Simulation summary

1. LiBiO2 (P4mm, no. 99): HSE06 hybrid DFT calculated lowest direct bandgap 2.50 eV
2. lithium fluorosilicate (Li2SiF6) (P42/mnm, no. 136): HSE06 hybrid DFT calculated band gap 10.70 eV
3. LiTlSnO4 (Imma): HSE06 hybrid DFT calculated lowest direct bandgap 2.65 eV
4. K5Ni2Sn6As6 (P3m1): r2SCAN meta-GGA E_f -0.41 eV/atom
5. O3-NaScO2: PBE0 calculated lowest direct bandgap 7.34 eV, density ρ 3.55 g cm⁻³, E_compound − E_competing phases -186 meV/atom
6. GeSi2Se4S2 (Fdd2, no. 43): DFT (PBE) density ρ 3.01 g cm⁻³, E_compound − E_competing phases 33 meV/atom, crystal binding energy relative to isolated atoms 3.71 eV/atom
7. magnesium thiochromite (MgCr2S4) (Fd-3m, no. 227), double counting: following, kelvin: 600: PBEsol+DMFT at 600 K, paramagnetic energy gap from paramagnetic DMFT 1.6 eV, largest long-lived local moment along one axis in paramagnetic DMFT 3.1 Bohr magnetons, max. local √⟨m_z²⟩ (DMFT) 3.33 Bohr magnetons
8. barium tritelluride (BaTe3) (P63/mmc, no. 194): DFT (PBE) magnetic moment 0.00 Bohr magnetons per atom
9. YRh2B2 (Fddd, no. 70): r2SCAN meta-GGA V/N 14.2 Å³/atom
10. Cs2PdSb2 (Cmcm, no. 63): r2SCAN meta-GGA V/N 40.0 Å³/atom
11. ArCuSe (P4/nmm, no. 129): r2SCAN+D4 E_f -0.06 eV/atom
12. LiNiMn2F7 (P-1, no. 2): r2SCAN+U density ρ 4.00 g cm⁻³, E_compound − E_competing phases 58 meV/atom